DFT results

Ni6Si5 (P21/m) was studied in r2SCAN, where its PDOS(EF) of nickel 3d orbitals per eV per atom of Ni equals 0.15 and its PDOS(EF) of silicon 3p orbitals per eV per atom of Si equals 0.12. Within r2SCAN+rVV10, C13H14CdCl2N2 (P2/c) is found to have a 44 component of the elastic stiffness tensor in Voigt notation of 7.6 GPa, a 55 component of the elastic stiffness tensor in Voigt notation of 6.6 GPa, a 66 component of the elastic stiffness tensor in Voigt notation of 10.5 GPa, a 15 component of the elastic stiffness tensor in Voigt notation of -1.4 GPa, a 25 component of the elastic stiffness tensor in Voigt notation of 0.3 GPa and a 35 component of the elastic stiffness tensor in Voigt notation of -1.0 GPa.